First-principles data

Q: What does HSE06 at r2SCAN's lattice give for a Be–As defect pair (Be_Ga–As_Ga) in ZB gallium(III) arsenide (defect charge +1, Cs point symmetry)?
A: The average Be–As bond length (4 bonds of the defect Be, 64-site supercell, single k-point) is 2.289 Å.